{"compound": "cubic NiSi₂ (nickel disilicide)", "space_group": "Fm3̄m", "system": "solute In atoms, rich limits set by the pure elements or spontaneous vacancies, ignoring other compounds", "method": "PBEsol on r2SCAN geometries", "remark": "the same calculation in r2SCAN missed its lab check; this route is in doubt", "activation energy for Si-vacancy-mediated diffusion at equilibrium under Ni-rich conditions, referenced to the most stable site [eV]": 1.11, "activation energy for Si-vacancy-mediated diffusion at equilibrium under Si-rich conditions, referenced to the most stable site [eV]": 1.79}